DFT results

Q: What does HSE06 give for Sr4Ir2O9 in P-3m1?
A: The largest local spin magnetic moment μ_spin is 1.190 μB.